interstitial C at the asymmetric 61.9° grain boundary (1 -5 5)/(-7 -1 1) (Σ17) in fluorite CoSi2, site ranked 35 of 107 from the most stable by a learned potential, 0.99 solute atoms per nm² by r²SCAN (remark: not checked against measurements; it moved off that site as it relaxed; may depend on the cell's size) => energy change on segregation from the most stable site in bulk CoSi2 (negative for binding) -0.42 eV